{"formula": "Ti3SnN2", "sg": "P63/mmc", "case": "(10-10) surface", "xc": "r2SCAN", "workfunction [eV]": 3.4}
{"formula": "Zr4Ru", "sg": "I4/m", "case": "(121) surface", "xc": "r2SCAN", "workfunction [eV]": 4.0}
{"formula": "Zr4FePt", "sg": "I422, #97", "case": "(301) slab", "xc": "r2SCAN", "workfunction [eV]": 3.5}
{"formula": "Hf4NiIr", "sg": "I422", "case": "(310) surface", "xc": "r2SCAN", "workfunction [eV]": 3.9}
{"formula": "Ag3SnTe3", "sg": "R-3, #148", "case": "(11-20) slab", "xc": "r²SCAN+rVV10", "workfunction [eV]": 5.0}
{"formula": "W2Mo3Si3", "sg": "Ibam", "case": "(141) surface", "xc": "r2SCAN", "workfunction [eV]": 4.4}
{"formula": "PrRhIn4", "sg": "Pmma", "case": "(011) surface", "xc": "r²SCAN+rVV10", "workfunction [eV]": 3.4}
{"formula": "YHf3N4", "sg": "R-3m", "case": "(0001) surface", "xc": "PBEsol", "workfunction [eV]": 3.5}
{"formula": "Y2N", "sg": "R-3m, #166", "case": "(10-17) slab", "xc": "r2SCAN", "workfunction [eV]": 3.0}
{"formula": "Y3CBi", "sg": "Cmcm, #63", "case": "(130) slab", "xc": "r2SCAN", "workfunction [eV]": 3.3}
{"formula": "Pr5As4S", "sg": "I4/m, #87", "case": "(100) slab", "xc": "r2SCAN", "workfunction [eV]": 3.3}
{"formula": "GdMgSn", "sg": "I4/mmm, #139", "case": "(112) slab", "xc": "r2SCAN", "workfunction [eV]": 4.1}